Calculated properties

Calculations on a slab of Pca2_1 HfO2(001) in contact on both sides with the Co face of short-circuited CoSi2(001) electrodes (tFE = 8 cation layers, CoSi2 (fluorite type) strained to match the FE, single domain, abrupt electrode/FE interfaces, P = 0 for cubic fluorite) with self-consistent HSE06 on r2SCAN+rVV10 geometries (remark: the same calculation in HSE06 missed its lab check; the electrode is strained by up to 5.6%; sensitive to the k-mesh; a hybrid is unreliable in the metal) yield a hole SBH at the interface on the head side of the polarization vector of 2.19 eV.